Simulation summary

r²SCAN run on Sr3V2O8 in C2, (100) surface, 4.4 Å film (remark: doubtful: it includes the strain energy of another functional's geometry) finished: specific surface energy = 0.89 J m-2
LDA run on Si₇C in I4̄2m, no. 121, (1 0 0) face, slab thickness = 5.2 Å (remark: doubtful: it includes the strain energy of another functional's geometry) finished: specific surface energy = 1.62 J m-2
LDA run on Au6Cu3Ga2 in P-1, (100) surface, 9.1 Å film (remark: doubtful: it includes the strain energy of another functional's geometry) finished: specific surface energy = 1.55 J m-2
r²SCAN run on Ba2CdBi2 in Cmc21, (100) surface, 10.0 Å film finished: specific surface energy = 0.62 J m-2
SevenNet-0 (machine-learned potential) run on Co3Ag2Al in C2/m, (100) surface, 4.1 Å film finished: specific surface energy = 1.55 J m-2
LDA run on Ca5Mg4Y in P4/mmm, (110) surface, 5.5 Å film (remark: doubtful: it includes the strain energy of another functional's geometry) finished: specific surface energy = 0.74 J m-2
GGA-PBEsol run on Co8Al in I4/mmm, (001) surface, 3.5 Å film finished: specific surface energy = 2.77 J m-2
r²SCAN run on VCu₂ in P6/mmm, no. 191, (101̄1) face, slab thickness = 10.0 Å finished: specific surface energy = 2.15 J m-2
r²SCAN+SOC run on Cs2PaF7 in C2/c, (001) surface, 10.4 Å film (remark: doubtful: it includes the strain energy of another functional's geometry) finished: specific surface energy = 0.20 J m-2
GGA-PBEsol run on BaLaAl₂Ge₂ in P3̄m1, no. 164, (112̄0) face, slab thickness = 8.6 Å finished: specific surface energy = 0.94 J m-2
HSE run on HgZn4S2Te3 in Cm, (010) surface, 6.2 Å film finished: specific surface energy = 0.25 J m-2
HSE run on Co₂Ni₂InSb in P6̄m2, no. 187, (112̄0) face, slab thickness = 4.2 Å (remark: not the ground state; doubtful: it includes the strain energy of another functional's geometry) finished: specific surface energy = 0.97 J m-2
BLYP run on HfCoAl in P-62m, (10-10) surface, 11.8 Å film (remark: doubtful: it includes the strain energy of another functional's geometry) finished: specific surface energy = 1.64 J m-2
HSE run on Ruddlesden-Popper strontium orthotitanate in I4/mmm, no. 139, (1 0 0) face, slab thickness = 3.9 Å finished: specific surface energy = 0.84 J m-2
HSE run on aluminum sulfide in C2/m, no. 12, (1 0 0) face, slab thickness = 22.3 Å finished: specific surface energy = 0.18 J m-2
HSE run on Ba₂Ag₂AsSb in P6̄m2, no. 187, (112̄0) face, slab thickness = 9.4 Å (remark: doubtful: it includes the strain energy of another functional's geometry) finished: specific surface energy = 0.67 J m-2
EAM (force field) run on Fe₂Ni₅ in C2/c, no. 15, (1 1 0) face, slab thickness = 8.0 Å finished: specific surface energy = 1.97 J m-2
r²SCAN run on silver indium sulfide in Pmn2₁, no. 31, (1 0 0) face, slab thickness = 6.2 Å finished: specific surface energy = 0.36 J m-2
r²SCAN run on RhCoZnSn in F4̄3m, no. 216, (1 1 0) face, slab thickness = 8.6 Å (remark: doubtful: it includes the strain energy of another functional's geometry) finished: specific surface energy = 1.24 J m-2
GGA-PBEsol run on TlNbOF₄ in C2, no. 5, (1 0 0) face, slab thickness = 9.3 Å finished: specific surface energy = 0.09 J m-2
GGA-PBEsol run on BaCaBiBr in R3̄m, no. 166, (101̄1) face, slab thickness = 13.5 Å finished: specific surface energy = 0.47 J m-2
MACE-MPA-0 (machine-learned potential) run on Ca3Pd in Pnma, (100) surface, 7.7 Å film finished: specific surface energy = 0.52 J m-2
r²SCAN run on TiPdGe in P6̄m2, no. 187, (112̄0) face, slab thickness = 4.3 Å finished: specific surface energy = 1.61 J m-2
r²SCAN+SOC run on Ir2Al8Ge in C2/m, (010) surface, 14.2 Å film (remark: doubtful: it includes the strain energy of another functional's geometry) finished: specific surface energy = 1.33 J m-2
HSE run on V₉Ir in C2/m, no. 12, (0 1 0) face, slab thickness = 4.2 Å (remark: doubtful: it includes the strain energy of another functional's geometry) finished: specific surface energy = 2.95 J m-2
WC run on Rb2RuCl5Br in I4mm, (100) surface, 3.5 Å film (remark: doubtful: it includes the strain energy of another functional's geometry) finished: specific surface energy = 0.17 J m-2
HISS run on lanthanum dititanate in C2/m, no. 12, (1 1 0) face, slab thickness = 11.6 Å (remark: doubtful: it includes the strain energy of another functional's geometry) finished: specific surface energy = 0.85 J m-2
vdW-DF run on TiFe₂Rh in F4̄3m, no. 216, (1 1 0) face, slab thickness = 4.2 Å (remark: doubtful: it includes the strain energy of another functional's geometry) finished: specific surface energy = 2.02 J m-2
HSE run on HgZn₂S₂Se in R3m, no. 160, (112̄0) face, slab thickness = 9.8 Å finished: specific surface energy = 0.18 J m-2
PET-MAD-S 1.6 (machine-learned potential) run on Mg₃Au₂Zn₂ in Cmmm, no. 65, (1 0 0) face, slab thickness = 10.1 Å finished: specific surface energy = 1.11 J m-2
PET-MAD-S 1.6 (machine-learned potential) run on Pd₂Te in I4/mmm, no. 139, (0 0 1) face, slab thickness = 4.1 Å finished: specific surface energy = 1.25 J m-2
GGA-PBEsol run on CuIn6Sb2 in P-62m, (10-10) surface, 13.6 Å film finished: specific surface energy = 0.39 J m-2